Calculated properties

orthorhombic VTiO4 [Pmc2_1, orthorhombic] / DFT-PBEsol / electronic density of states near the Fermi level (within about 0.4 eV): 0.250 states/eV per atom / spin polarization near the Fermi level: 64.35 % / highest spin magnetic moment among all atomic sites: 0.701 μ_B
tetragonal Al7Cu3Ni2Ru2 [P4mm, tetragonal] / DFT (LDA) / electronic density of states near the Fermi level (within about 0.4 eV): 0.302 states/eV per atom
monoclinic Ni5Ir2CoSi8 [Pm, monoclinic] / DFT-PBEsol / electronic density of states near the Fermi level (within about 0.4 eV): 0.300 states/eV per atom
orthorhombic ordered In1.5Al0.5BN3 [Amm2, orthorhombic] / DFT (r2SCAN) (remark: doubtful) / electronic density of states near the Fermi level (within about 0.4 eV): 0.376 states/eV per atom
MoFeP [Pnma], +0.5% uniaxial strain along [001] / DFT-PBEsol / electronic density of states near the Fermi level (within about 0.4 eV): 0.810 states/eV per atom / E_strain: 0.342 meV atom⁻¹ / uniaxial stress (tension positive): 2.042 GPa
trigonal VNb3Se8 [P3m1, trigonal] / DFT-PBE / electronic density of states near the Fermi level (within about 0.4 eV): 0.634 states/eV per atom / spin polarization near the Fermi level: -6.70 % / highest spin magnetic moment among all atomic sites: 1.156 μ_B
Bi8Se3Te [P3m1] / LDA (VWN) / electronic density of states near the Fermi level (within about 0.4 eV): 0.501 states/eV per atom
orthorhombic InSn [Imma, orthorhombic] / vdW-DF2 (remark: doubtful: it relaxed to a cell whose proportions differ from the given one's by over 8%) / electronic density of states near the Fermi level (within about 0.4 eV): 0.592 states/eV per atom / ΔE vs. C2/m order: 4.731 meV atom⁻¹
trigonal GeBi2Ga2Te7 [P3m1, trigonal] / r²SCAN+rVV10 (remark: doubtful: the average over energy may be far from the value at the Fermi level itself, and can even change the other way) / electronic density of states near the Fermi level (within about 0.4 eV): 0.259 states/eV per atom
hexagonal Nb5TaN6 [P-6m2, hexagonal] / DFT (r2SCAN) / electronic density of states near the Fermi level (within about 0.4 eV): 0.111 states/eV per atom
Ge8Si7C [Cm], at 6 GPa / DFT-PBEsol / electronic density of states near the Fermi level (within about 0.4 eV): 0.083 states/eV per atom
Hf3VO8 [Pmm2] / DFT (LDA) (remark: doubtful) / electronic density of states near the Fermi level (within about 0.4 eV): 0.190 states/eV per atom / spin polarization near the Fermi level: 96.26 %
orthorhombic Pt2ZrSi3 [Pmc2_1, orthorhombic] / DFT (r2SCAN) / electronic density of states near the Fermi level (within about 0.4 eV): 0.360 states/eV per atom
delta-TaN [Fm-3m] / DFT-PBE / electronic density of states near the Fermi level (within about 0.4 eV): 0.397 states/eV per atom
delta-molybdenum mononitride [P6_3mc, hexagonal] / PBE+D3(BJ) / electronic density of states near the Fermi level (within about 0.4 eV): 0.405 states/eV per atom
orthorhombic FeGeSi [Cmmm, orthorhombic], biaxial ε_∥ = -2%, (001) plane / DFT-PBEsol / electronic density of states near the Fermi level (within about 0.4 eV): 0.485 states/eV per atom / spin polarization near the Fermi level: -28.80 % / highest spin magnetic moment among all atomic sites: 1.044 μ_B / average of the two in-plane principal stresses (tension taken as positive): -8.394 GPa